DFT results

Calculations on Sc2Pd3Ag3 (Pmmm) with r²SCAN yield a calculated density of 9.05 g/cc, an energy relative to competing phases of 95 meV per atom, an E_coh per atom of 4.11 eV per atom and a Fermi-level density of states of 0.78 per eV per atom.
Calculations on La₃Cu₃Sb₄ (I-43d, #220) with HSE06 yield a theoretical smallest direct gap of 0.56 eV and a theoretical band gap in the presence of spin-orbit coupling of 0.41 eV.
With r²SCAN, we obtain for a (3-1-21) slab of alpha-silicon nitride (P31c, #159) (remark: may be polar) a surface energy per unit area of 3.04 J/m^2. Experiment gives Si3N4 (phase not stated) a mean surface energy of 1.8 J/m² (clean powder surface).
Calculations on Pd₄₈SiP₁₅ (Cm, #8) with r²SCAN yield a bulk modulus B0 of 152 GPa.
Calculations on 2H-TaTe2 (P63/mmc) with rev-vdW-DF2 yield a calculated density of 8.93 g/cc, an energy relative to competing phases of 45 meV per atom and a Fermi-level density of states of 1.08 per eV per atom. In the lab, TaTe2 (phase not stated) shows a density of 9.4 g/cm³ (monoclinic).
With the study of doping limits (r2SCAN, against HSE06's band edges), we obtain for Dy₂HfO₅ (Cmcm, #63) an n-type doping limit below the CBM of 0.47 eV and a p-type dopability limit above the valence band edge of 1.96 eV.
Calculations on Sc₃V₂Si₃ (P6₃/mcm, #193) (compare: elements) with RPBE yield a GGA-RPBE atomic volume of 16.77 A^3/atom, an E_form (GGA-RPBE) of -0.653 eV per atom and a highest RPBE on-site magnetic moment of 0.00 μ_B.
Calculations on bismuth magnesium titanate (Bi₂MgTiO₆) (R3, #146) with derived from HSE06, and from the study of self-trapping (r2SCAN+rVV10, with the carrier's self-interaction removed), with any spin-orbit correction yield a theoretical Eg (incl. any SOC shift) − STH level depth of 2.30 eV.
With r²SCAN, we obtain for Y₅Sb₄S (C2/m, #12) a calculated density of 5.68 g/cc, an energy relative to competing phases of 23 meV per atom, an E_coh per atom of 4.92 eV per atom and a Fermi-level density of states of 0.22 per eV per atom.
Calculations on Hf₃ZrO (Cm, #8) with r²SCAN yield an equilibrium crystal shape (ECS) elongation of 1.02, a flatness of the Wulff construction of 1.033, a ⟨γ⟩_Wulff of 1.92 J/m^2, a 5 nm particle formation energy of -0.859 eV per atom and an equilibrium crystal shape (ECS) sphericity Ψ of 0.94.
Calculations on Ca₇Pt₂₄GeO₄₈ (Cmm2, #35) (no spin) with r²SCAN yield a heat of formation of -1.17 eV per atom.
Calculations on the (211) surface of Ti6C2N (P42/mnm) with r²SCAN yield a surface energy per unit area of 2.75 J/m^2.
Calculations on La₂H₄Se (P-3m1, #164) with r²SCAN yield a calculated density of 5.63 g/cc, an energy relative to competing phases of 117 meV per atom and an E_coh per atom of 3.86 eV per atom.
With RPBE, we obtain for LaPd2Al2 (P4/nmm) (remark: −2.09 eV on another face) a ΔE_O (RPBE) of -2.352 eV.
With r2SCAN+rVV10, we obtain for wurtz-kesterite Li₂ZnSnS₄ a calculated density of 3.21 g/cc, an energy relative to competing phases of -5 meV per atom and an E_coh per atom of 3.64 eV per atom. Measurements on Li2ZnSnS4 (phase not stated) find a density of 3.173 g/cm³ (calculated from X-ray cell).
With GGA-PBEsol, we obtain for garnet Li₃Nd₃Te₂O₁₂ (element: Li) (remark: may include the filling of a band) a binding energy of the most weakly bound Li atom of 5.47 eV and a voltage to remove the most loosely bound lithium atom of 5.47 V.
With r²SCAN, we obtain for a (10-12) slab of DyCuSi (P6₃/mmc, #194) (remark: on (10−12), N next to Dy, H to Dy and Si) a DFT-r2SCAN reaction barrier for NH₃ dissociation from the adsorbed molecular precursor of 0.84 eV and a r2SCAN saddle-point energy for NH₃ dissociation of -0.28 eV.
With r²SCAN, we obtain for V₂FeGe (Ama2, #40) a calculated density of 7.52 g/cc, an energy relative to competing phases of 70 meV per atom, an E_coh per atom of 4.72 eV per atom and a Fermi-level density of states of 0.58 per eV per atom.
Calculations on Sc₇Al₈TaF₄₈ (P-1, #2) with HSE06 yield a theoretical band-gap energy of 2.21 eV.
Calculations on Ba₇PbCu₂₄O₃₂ (Fmmm, #69) with r2SCAN+U yield a bulk modulus B0 of 89 GPa.
Calculations on V8Cr (I4/mmm) with r²SCAN yield a magnetization M of 0.00 μ_B/atom.
With r²SCAN, we obtain for a (101) slab of Ba₆Al₂O₈(O₂) (I4/m, #87) a surface energy per unit area of 0.47 J/m^2.
Calculations on Sr₂GaIrO₆ (C2/m, #12) with r²SCAN yield an atomic volume of 11.9 A^3/atom.
Calculations on a (11-23) slab of ordered ErGa₀.₅Al₁.₅ (R-3m, #166) with r²SCAN yield a surface energy per unit area of 1.42 J/m^2.